Computed values

When H_O-doped rutile-type GeO2 (P42/mnm) at 3.12% O-site occupancy (2.2×10^21 cm^-3) (periodic array of neutral dopants, at the undoped r2SCAN lattice, site symmetry mm2) is calculated with DFT-r2SCAN (remark: not checked against measurements), the average distance from H to its nearest neighbors is 1.954 Å, the shortest H nearest-neighbor distance is 1.841 Å, the maximum nearest-neighbour distance of H is 2.179 Å, the distance of H from the ideal lattice position is 0.12 Å and the average distance from the original host atom to its nearest neighbors before substitution is 1.888 Å.
When hydrogen-doped α-Ga2O3 (R-3c), 4.17% O-site substitution, 2.6×10²¹ cm⁻³ (periodic array of neutral dopants, at the undoped r2SCAN lattice, site symmetry 2) is calculated with DFT-r2SCAN (remark: not checked against measurements), the average distance from H to its nearest neighbors is 2.106 Å, the shortest H nearest-neighbor distance is 1.803 Å, the maximum nearest-neighbour distance of H is 2.409 Å, the distance of H from the ideal lattice position is 0.28 Å and the average distance from the original host atom to its nearest neighbors before substitution is 1.999 Å.